Simulation summary

crystal & system & method & remark & Zn 1s BE shift (initial state only) vs. mean Zn BE of the defect-free film [eV] & initial-state ΔBE(Zn 1s) vs. the same atom without the defect [eV] \\
\hline
low-density amorphous InGaZnO$_{4}$ (5.24 g/cm³) & Zn atom (bonded to 4 O; to 5 O without the defect; 3.90 Å from the defect) at an O vacancy holding two H (charge +2; as one H on metal and a hydroxyl; the missing O was bonded to 2 Ga and 1 Zn; nearest metals Ga at 1.9 Å, Ga at 1.9 Å, Zn at 2.6 Å, In at 3.6 Å and Ga at 3.8 Å) & r²SCAN & not checked against measurements; a learned potential made the glass; without the cell's charged background, about 0.2 eV higher per unit of positive charge; with the core hole its sign may differ & -0.05 & 0.15 \\